Calculated properties

5-coordinated surface site of GaF3 (01-12), reaction Ga(OCH3)* + F* + CH3OH(g) → Ga(OCH3)2* + HF(g) at a top Ga atom (originally bonded to 5 F), 2.01 nm² surface cell / r2SCAN+rVV10 (remark: not checked against measurements; a state may be metastable) / reaction energy of ligand uptake 0.24 eV
HfOF2 in amorphous form, reaction Hf(hfac)* + F* + Hhfac(g) → Hf(hfac)2* + HF(g) at a top Hf atom (originally bonded to 6 F), 1.39 nm² surface cell / HSE06-D3(BJ)//r2SCAN+rVV10 (remark: not checked against measurements; a state may be metastable; crowded by its periodic images; one site of one small amorphous model) / reaction energy of ligand uptake -0.16 eV